{"compound": "cubic diamond (carbon)", "system": "substitutional boron complexed with substitutional oxygen (BC–OC), charge -2, C1 symmetry, atom: the defect's B, with 1 O and 3 C as neighbours", "method": "HSE06 at r2SCAN's lattice", "Einstein frequency along the stiffest axis (all other atoms fixed) [cm-1]": 1034}
{"compound": "rock salt magnesium monoxide", "system": "boron substitutional on magnesium complexed with a fluorine substitutional on oxygen (BMg–FO), charge +2, Cs symmetry, atom: the defect's F, with 5 Mg as neighbours", "method": "r²SCAN", "Einstein frequency along the stiffest axis (all other atoms fixed) [cm-1]": 324, "second-highest vibrational wavenumber from the single-atom partial Hessian (all other atoms frozen) [cm-1]": 300, "single-atom vibrational frequency in the softest direction with all other atoms frozen [cm-1]": 296}
{"compound": "sinoite (disilicon dinitride oxide)", "system": "phosphorus substitutional on silicon (PSi), charge -1, C1 symmetry, atom: the defect's P, with 1 O and 2 N as neighbours", "method": "r²SCAN", "Einstein frequency along the stiffest axis (all other atoms fixed) [cm-1]": 595, "second-highest vibrational wavenumber from the single-atom partial Hessian (all other atoms frozen) [cm-1]": 428, "single-atom vibrational frequency in the softest direction with all other atoms frozen [cm-1]": 413}
{"compound": "C-type yttrium sesquioxide", "system": "nitrogen substitutional on oxygen complexed with a vacancy on the yttrium sublattice (NO–VY), charge -3, C1 symmetry, atom: the defect's N, with 3 Y as neighbours", "method": "r²SCAN", "Einstein frequency along the stiffest axis (all other atoms fixed) [cm-1]": 561, "second-highest vibrational wavenumber from the single-atom partial Hessian (all other atoms frozen) [cm-1]": 422, "single-atom vibrational frequency in the softest direction with all other atoms frozen [cm-1]": 280}
{"compound": "zinc blende aluminium arsenide", "space_group": "F-43m, no. 216", "system": "oxygen substitutional on arsenic complexed with an oxygen substitutional on arsenic (OAs–OAs), charge +2, C2v symmetry, atom: one of the defect's two O, with 3 Al as neighbours", "method": "r²SCAN", "remark": "further local modes may be missing", "Einstein frequency along the stiffest axis (all other atoms fixed) [cm-1]": 441, "second-highest vibrational wavenumber from the single-atom partial Hessian (all other atoms frozen) [cm-1]": 413, "single-atom vibrational frequency in the softest direction with all other atoms frozen [cm-1]": 323}
{"compound": "hexagonal boron nitride", "system": "carbon substitutional on boron complexed with a vacancy on the nitrogen sublattice (CB–VN), at the measured lattice, charge 0, Cs symmetry, atom: the defect's C, with 2 N as neighbours", "method": "GGA-PBEsol", "Einstein frequency along the stiffest axis (all other atoms fixed) [cm-1]": 988}
{"compound": "4H-carborundum", "system": "aluminum substitutional on silicon complexed with the oxygen interstitial (Al_Si–O_i), 4H polytype, charge +1, Cs symmetry, atom: the defect's Al, with 1 O and 3 C as neighbours", "method": "r²SCAN", "Einstein frequency along the stiffest axis (all other atoms fixed) [cm-1]": 494, "second-highest vibrational wavenumber from the single-atom partial Hessian (all other atoms frozen) [cm-1]": 452, "single-atom vibrational frequency in the softest direction with all other atoms frozen [cm-1]": 370}
{"compound": "wurtzite GaN", "space_group": "P63mc", "system": "F on N's site next to Mn on Ga's site, charge +1, Cs symmetry, atom: the defect's F, with 3 Ga and 1 Mn as neighbours", "method": "PBEsol at r2SCAN's lattice", "Einstein frequency along the stiffest axis (all other atoms fixed) [cm-1]": 242}